With RPBE, we obtain for a single Mo adatom on the W_0.75Ni_0.25 top layer of W(110) (remark: the same calculation in r2SCAN+rVV10 missed its lab check on metal adatoms; the added element's arrangement is assumed) an adsorption energy from the free atom (negative if bound) of -5.102 eV.
Calculations on a single Mo adatom on Cu(100) under 1.5% of biaxial tension with RPBE (remark: the same calculation in r2SCAN+rVV10 missed its lab check on metal adatoms) yield an adsorption energy from the free atom (negative if bound) of -2.209 eV.
With RPBE, we obtain for a single Ru adatom on a pseudomorphic Co monolayer on Ru(0001) (remark: the same calculation in r2SCAN+rVV10 missed its lab check on metal adatoms; the adatom is metastable, as it's lower once it enters or rearranges the surface; it's partly embedded in the top layer; functionals disagree on its spin; the added element's arrangement is assumed) an adsorption energy from the free atom (negative if bound) of -4.436 eV.
With GGA-PBEsol, we obtain for a single Cu adatom on Mo(110) under 1.5% of biaxial compression (remark: the same calculation in r2SCAN+rVV10 missed its lab check on metal adatoms) an adsorption energy from the free atom (negative if bound) of -3.730 eV.